DFT results

| Compound | Symmetry | Functional | Result |
|---|---|---|---|
| Sc2HfCu2 | #164 | HSEsol | density of states within about 0.2 eV of the Fermi level 0.444 states/eV per atom |
| MgHg3ZnTe5 | #160 | r2SCAN | volume 33.8 Å³/atom |